DFT results

Task: estimate the MACE-MPA-0 (machine-learned potential) result for LuSmIn$_{2}$ (Fm$\bar{3}$m, cubic) (remark: not the ground state).
Answer: formation energy per atom -0.45 eV per atom

Task: estimate the PBE+U result for Na$_{2}$V$_{2}$B$_{2}$O$_{7}$ (P$\bar{3}$1c, trigonal).
Answer: formation energy per atom -2.49 eV per atom

Task: estimate the DFT (r2SCAN) result for PdPt3Ge2Si2 (Pm) (remark: doubtful: it includes the strain energy of another functional's geometry).
Answer: formation energy per atom -0.55 eV per atom

Q: What does PET-OMAD-S (machine-learned potential) give for Zn2SSe (P3m1)?
A: The formation energy per atom is -0.74 eV per atom.

Task: estimate the DFT (PBE) result for Li$_{2}$AgAl (Fm$\bar{3}$m, cubic).
Answer: formation energy per atom -0.16 eV per atom

Q: What does DFT (PBEsol) give for Ac$_{3}$Si (P6$_{3}$/mmc, hexagonal)?
A: The formation energy per atom is -0.11 eV per atom.

Task: estimate the MACE-MPA-0 (machine-learned potential) result for ordered Ga$_{0.25}$Al$_{0.75}$N (Pm, monoclinic) (Pm ordered phase, 33% dissimilar pairs).
Answer: formation energy per atom -1.23 eV per atom

Task: estimate the PW91 result for 2H-CuInO2 (P63/mmc).
Answer: formation energy per atom -1.13 eV per atom